We ran transition-state theory on HSE06-D3(BJ)//r2SCAN+rVV10 with a ωB97M-V cluster correction on the reaction H* + H* → H2(g) (recombinative desorption) at the two atoms of one dimer (Si-H and Si-H) on hydrogen-passivated silicon (001) 2×1 surface at +3.0% strain parallel to the surface (in-plane supercell area 2.51 nm²) (remark: r2SCAN+rVV10 missed its lab check on barriers) and found that its log10(k/s⁻¹) at 400 °C is -7.4, its log10(k/s⁻¹) at 600 °C is -2.6, its log10(k/s⁻¹) at 800 °C is 0.4 and its log10(k/s⁻¹) at 1000 °C is 2.5.